{"formula": "Si", "case": "In-Sn pair (InSi–SnSi), charge 0, spin 1/2, about C3v symmetry, nucleus: Si with 4 Si at 2.34 to 2.36 Å, 7.87 Å from the atom with the most spin, mean of 3 alike", "xc": "DFT-HSE06", "remark": "the isotropic part lacks core polarization", "²⁹Si A-tensor principal component of least magnitude [MHz]": -3.43, "median-magnitude eigenvalue of A(²⁹Si) [MHz]": -3.68, "largest-magnitude principal value of the ²⁹Si hyperfine tensor [MHz]": -9.19}
{"formula": "4H-SiC", "case": "C-vacancy pair (CSi–VSi), 4H polytype, charge -2, spin 1, on the hexagonal site of Si and the quasi-cubic site of Si, about C1 symmetry, nucleus: Si with 4 C at 1.83 to 1.93 Å, 3.53 Å from the atom with the most spin", "xc": "DFT-HSE06", "remark": "the isotropic part lacks core polarization", "²⁹Si A-tensor principal component of least magnitude [MHz]": 15.0, "median-magnitude eigenvalue of A(²⁹Si) [MHz]": 15.0, "largest-magnitude principal value of the ²⁹Si hyperfine tensor [MHz]": 15.6}